Calculated properties

* Zr2Mn3P (P63/mmc): DFT (r2SCAN) ΔH_f -0.50 eV/atom
* B4Ca2Rh5 (Fmmm): DFT-PBE ΔH_f -0.62 eV/atom